## ThO2 (111)/TlErS2 (0001)
r²SCAN+rVV10 with HSE06 band edges results
remark: 4f levels left out
valence-band edge of ThO2 above that of TlErS2: -2.56 eV
conduction-band edge of ThO2 above that of TlErS2: 1.66 eV

## Ba3As2O8 (01-15)/AgInS2 (103)
r²SCAN+rVV10 with HSE06 band edges results
valence-band edge of Ba3As2O8 above that of AgInS2: -2.74 eV
conduction-band edge of Ba3As2O8 above that of AgInS2: 2.07 eV

## YOF (01-12)/Sr3Ti2O7 (001), coincidence cell 2
r²SCAN+rVV10 with HSE06 band edges results
valence-band edge of YOF above that of Sr3Ti2O7: -1.48 eV
conduction-band edge of YOF above that of Sr3Ti2O7: 1.73 eV

## Er2O2Se (0001)/Si (111), coincidence cell 2
r²SCAN+rVV10 with HSE06 band edges results
remark: 4f levels left out
valence-band edge of Er2O2Se above that of Si: -1.71 eV
conduction-band edge of Er2O2Se above that of Si: 0.150 eV